First-principles data

crystal, space group, theory, result
Ti2FeNiSb2, R3m, r²SCAN, ab-plane effective electron mass 2.3 m_e; electron effective mass along the c axis 2.3 m_e
Cd(SH)2, P-1, r²SCAN+rVV10, electron effective mass m_e* at 13° to [1−1−1] 0.26 m_e; electron effective mass at 29° from the normal to the bc plane 0.28 m_e; electron effective mass m_e* at 21° to [01−1] 0.42 m_e
ScCrTeO6, P-31c, r²SCAN+U, ab-plane effective electron mass 1.3 m_e; electron effective mass along the c axis 1.1 m_e
SnSe, I4/m, r²SCAN+rVV10, ab-plane effective electron mass 0.48 m_e; electron effective mass along the c axis 0.50 m_e
C14H20N2O3S, P-1, r²SCAN+rVV10, electron effective mass m_e* at 10° to [110] 18 m_e; electron effective mass m_e* at 12° to [1−1−1] 33 m_e
Na2CePrS4, P2/m, r²SCAN, electron effective mass m_e* along the b direction 0.84 m_e; electron effective mass at 8° from the normal to the bc plane 0.87 m_e; electron effective mass at 8° from the c axis 1.1 m_e
K3LuSi3O9, Pmn2_1, r²SCAN, a-axis electron effective mass 0.61 m_e; electron effective mass along the c axis 0.62 m_e; electron effective mass m_e* along the b direction 0.64 m_e
Ac2Ti2O5S2, I4/mmm, r²SCAN, ab-plane effective electron mass 0.64 m_e